GGA-PBEsol run on HfMnC (space group P-62m), (0001) plane strained biaxially by -2.4% finished: volume = 10.5 Å³ per atom
rev-vdW-DF2 run on PtNiF2 (space group R-3m), +3.6% biaxial strain in the (0001) plane, other dimensions held finished: density of states within about 0.2 eV of the Fermi level = 0.864 states/eV per atom, mean Fermi velocity = 2.287 10⁵ m/s, spin polarisation near the Fermi level = -5.72 %, largest spin moment on one atom = 1.618 μB, energy relative to the unstrained cell = 20.61 meV/atom, mean in-plane stress, positive in tension = 6.290 GPa
HSE06@PBE run on MgHgBeS3 (space group P3m1) finished: calculated band gap = 2.05 eV
rigid-ion Morse (force field) run on Ca2ZnO3 (space group P-3m1) finished: elastic constant C44 = 82.32 GPa, Poisson's ratio (Hill average) = 0.318, longitudinal speed of sound in a polycrystal = 6.776 km/s, transverse speed of sound in a polycrystal = 3.501 km/s, elastic Debye temperature = 509.0 K
B1WC run on Cd2Zn2Se3Te (space group C2), (001) plane strained biaxially by +0.5% finished: calculated smallest direct gap = 1.541 eV
LDA run on PuIn2 (space group Fd-3m) finished: bulk modulus = 72 GPa
SevenNet-l3i5 (machine-learned potential) run on Cs2KWBrCl5 (space group I4mm) (remark: without LO-TO splitting) finished: highest zone-center phonon frequency = 290 cm⁻¹
HSEsol run on BaSr2CaMg4Co4Sn8 (space group I4/mmm) finished: calculated band gap = 0.00 eV